We ran DFT-PBE on CoNiSi3Ti (R3m) (under biaxial strain of -1% in the (0001) plane) and found that its calculated energy gap is 0.0 eV.
As measured, Al0.25Ga0.25In0.5P (alloy, F-43m) at ambient pressure has a band gap of 2.25 eV (disordered alloy, at direct-indirect crossover composition). When AlGaIn2P4 (R3m) (P = 3 GPa) is calculated with GW (G0W0@PBE), the calculated energy gap is 1.8 eV.
We ran DFT-PBE on ordered Sn0.125Si0.875C (Pm) ([010]–[001] shear strain: +2.25%) and found that its calculated energy gap is 1.5 eV.
We ran PBE0 on Mg2SSe (P-4m2) (+1.6% uniaxial strain along [001]) and found that its calculated energy gap is 4.5 eV.